Simulation summary

When interstitial Zn at the core of the 30° Shockley partial dislocation with Al core atoms in AlAs (aluminum arsenide) [F-43m, no. 216] (Burgers vector 1/6⟨112⟩, line along ⟨110⟩, glide plane (111), core structure: glide set, with its core atoms paired along the line, one defect per 16.1 Å of line) is calculated with r²SCAN (remark: not checked against measurements), the Fermi level above the bulk VBM at which the defect in the bulk changes between charge states +2 and 0 is 1.06 eV.
We ran HSE06 on r2SCAN geometries on interstitial O at the core of the 90° Shockley partial dislocation with Ga core atoms in GaAs (gallium arsenide) [F-43m, no. 216] (Burgers vector 1/6⟨112⟩, line along ⟨110⟩, glide plane (111), core structure: glide set, with the double-period reconstruction, one defect per 16.0 Å of line) (remark: not checked against measurements; includes the potential of a charged line, which depends on the cell) and found that its core-site defect level (+2/0) above bulk E$_{v}$ is 0.77 eV.
We ran r²SCAN on niobium replacing silicon at the Shockley partial of 90° character in Si (silicon) [Fd-3m, no. 227] (Burgers vector 1/6⟨112⟩, line along ⟨110⟩, glide plane (111), core structure: glide set, with the single-period reconstruction, one defect per 15.4 Å of line) (remark: not checked against measurements) and found that its core-site defect level (0/-1) above bulk E$_{v}$ is 0.45 eV, its Fermi level above the bulk VBM at which the defect in the bulk changes between charge states +1 and 0 is 0.21 eV and its Fermi level above the bulk VBM at which the defect in the bulk changes between charge states 0 and -1 is 0.39 eV.
We ran r²SCAN on Cu_In at the In core of the Lomer edge dislocation in InP (indium phosphide) [F-43m, no. 216] (Burgers vector 1/2⟨110⟩, line along ⟨110⟩, glide plane (001), core structure: 5/7 ring, one defect per 16.7 Å of line) (remark: not checked against measurements; the crystal between the cell's cores is strongly sheared) and found that its Fermi level above the bulk VBM at which the defect in the bulk changes between charge states 0 and -1 is 0.20 eV and its Fermi level above the bulk VBM at which the defect in the bulk changes between charge states -1 and -2 is 0.51 eV.
We ran r²SCAN on the C vacancy at the C core of the 30° Shockley partial in SiC [F-43m] (Burgers vector 1/6⟨112⟩, line along ⟨110⟩, glide plane (111), core structure: glide set, with its core atoms paired along the line, one defect per 12.3 Å of line) (remark: not checked against measurements) and found that its core-site defect level (+1/0) above bulk E$_{v}$ is 0.91 eV, its Fermi level above the bulk VBM at which the defect in the bulk changes between charge states +2 and +1 is 1.31 eV and its Fermi level above the bulk VBM at which the defect in the bulk changes between charge states +1 and 0 is 1.53 eV.
We ran r²SCAN on Na_Al at a c-type screw threading dislocation in AlN (aluminum nitride) [P6$_{3}$mc, no. 186] (Burgers vector [0001], line along [0001], lowest core structure found, one defect per 10.0 Å of line) (remark: not checked against measurements) and found that its core-site defect level (+2/-1) above bulk E$_{v}$ is 1.54 eV, its core-site defect level (-1/-2) above bulk E$_{v}$ is 2.22 eV, its Fermi level above the bulk VBM at which the defect in the bulk changes between charge states +1 and 0 is 0.54 eV, its Fermi level above the bulk VBM at which the defect in the bulk changes between charge states 0 and -1 is 0.85 eV and its Fermi level above the bulk VBM at which the defect in the bulk changes between charge states -1 and -2 is 1.41 eV.
When Cd on B's site at the B core of the 90° Shockley partial in BAs [F-43m] (Burgers vector 1/6⟨112⟩, line along ⟨110⟩, glide plane (111), core structure: glide set, with the double-period reconstruction, one defect per 13.5 Å of line) is calculated with r²SCAN (remark: not checked against measurements), the core-site defect level (+1/0) above bulk E$_{v}$ is 0.33 eV and the Fermi level above the bulk VBM at which the defect in the bulk changes between charge states 0 and -1 is 0.16 eV.
When copper on the gallium sublattice at a threading mixed dislocation with b = 1/3⟨11-23⟩ in GaN (gallium nitride) [P6$_{3}$mc, no. 186] (Burgers vector 1/3⟨11-23⟩, line along [0001], glide plane (1-100), lowest core structure found, one defect per 10.4 Å of line) is calculated with r²SCAN (remark: not checked against measurements), the core-site defect level (0/-1) above bulk E$_{v}$ is 1.11 eV, the Fermi level above the bulk VBM at which the defect in the bulk changes between charge states +1 and 0 is 0.19 eV, the Fermi level above the bulk VBM at which the defect in the bulk changes between charge states 0 and -1 is 0.92 eV and the Fermi level above the bulk VBM at which the defect in the bulk changes between charge states -1 and -2 is 2.29 eV.